Calculated properties

Compound  Symmetry  System  Method  Result
GaAl$_3$As$_4$  P-43m  -  PET-OMAD-S+D3(BJ) (machine-learned potential)  formation enthalpy -0.33 eV atom⁻¹
SnCa$_2$PCl$_3$  P4/mmm  neutral Cu in an interstitial position (Cu$_{\mathrm{i}}$), supercell size: 28 atoms  GGA-PBEsol  D(E) averaged from about 0.4 eV below to about 0.4 eV above E$_F$ 0.169 states/eV per atom
(110)-oriented ZnPdTi$_2$ surface  P4/mmm  9.0 Å thick film  GGA-PBE  work function Φ 4.52 eV
GaIn$_3$Te$_2$Se$_2$  C2  -  HSE  calculated band-gap energy 0.69 eV